First-principles data

[PBEsol on HSE06 geometries] AlN, Li–B defect pair (Li_Al–B_Al), charge -1, spin 1/2, about C1 symmetry, nucleus: N with 1 B at 1.60 Å and 2 Al at 1.95 to 1.96 Å, with the most spin: ¹⁴N isotropic hyperfine coupling constant = 18.1 MHz, ¹⁴N dipolar HFCC A_dip (A∥ = A_iso + 2A_dip) = 29.9 MHz, CQ(¹⁴N) = 3.73 MHz, integrated spin magnetization in the atom's Voronoi volume = 0.635 electrons